Calculations on Rh<sub>2</sub>Al (Pnma) with r2SCAN meta-GGA yield a formation energy of -0.71 eV per atom.

With HSEsol, we obtain for Pb<sub>7</sub>ZnGa<sub>16</sub>Te<sub>16</sub>Se<sub>16</sub> (P1) a net magnetic moment of 0.00 μB per atom.

With r2SCAN+rVV10, we obtain for CsK4Bi4 (C2/m) a shear modulus of 7 GPa and a Young's modulus of 19 GPa.

With HSE06 with spin-orbit coupling where it matters, at 300 K, we obtain for CuAl<sub>3</sub>P<sub>2</sub>Se<sub>2</sub> (P-4m2) a density-of-states mass of the holes in HSE06 of 1.30 mₑ.

With r2SCAN+rVV10, we obtain for Na<sub>2</sub>CdSnS<sub>4</sub> (I-4) a shear modulus of 7 GPa and a Young's modulus of 20 GPa.

Calculations on BaGaBi<sub>2</sub> (Cccm) with r2SCAN+rVV10 yield a volume of 32.5 Å³ per atom.

Calculations on tricalcium tungstate (Ca<sub>3</sub>WO<sub>6</sub>) (P2<sub>1</sub>/c) with r2SCAN+U yield a shear modulus of 70 GPa and a Young's modulus of 178 GPa.

Calculations on Sc4Sb3Te (Cmmm) with RPBE yield an adsorption energy of O by RPBE of -0.03 eV, an adsorption energy of CO by RPBE of -0.62 eV and an adsorption energy of O less that of CO by RPBE of 0.58 eV.

Calculations on Na<sub>6</sub>MgZr<sub>3</sub>Si<sub>2</sub>O<sub>8</sub>(PO<sub>4</sub>)<sub>4</sub> (P1) with r2SCAN+rVV10 yield a hole self-trapping energy of 1.25 eV and a depth of the self-trapped hole's level of 2.74 eV.

Calculations on La<sub>15</sub>Ni<sub>20</sub>P<sub>20</sub>O<sub>10</sub>F (I4) (spin polarisation off) with r2SCAN meta-GGA yield a volume of 16.2 Å³ per atom.

With a search for surface states (r2SCAN), we obtain for holmium tantalate (HoTaO<sub>4</sub>) (P2/c) (face: (0 1 0), atoms: as cut) (remark: 4f levels left out) a calculated gap at the face of 4.17 eV.

With the study of adsorption in the RPA (on RPBE's orbitals and r2SCAN+rVV10's structures), we obtain for the (110) sulvanite-type copper tantalum telluride surface (sites: 1) an adsorption energy of CO in the RPA of -1.06 eV.